{"compound": "NbPd₃–AlN(0001) interface", "method": "DFT (r2SCAN)", "interface energy [J/m²]": 1.97}